Crystal & Case & Method & Remark & Log10 of the forward rate constant in s⁻¹ (200 °C) & Log10 of the forward rate constant in s⁻¹ (300 °C) & Log10 of the forward rate constant in s⁻¹ (400 °C) & Log10 of the backward rate constant in s⁻¹ (300 °C, per site at unit coverages) \\
\hline
the reaction Al(Me-amd)(CH3)* → Al(Me-amd)* + CH3* on Ru(10-11) & Me-amd: N,N'-dimethylacetamidinate & harmonic transition-state theory on rev-vdW-DF2 & this method missed its lab check on barriers & 6.1 & 6.9 & 7.5 & 4.9 \\
the reaction CH2C(O)CC(CH)O* → CH2C(O)CC(C)O* + H* on Mo(110) & - & harmonic transition-state theory on RPBE//rev-vdW-DF2 & - & 5.0 & 6.3 & 7.3 & 2.8 \\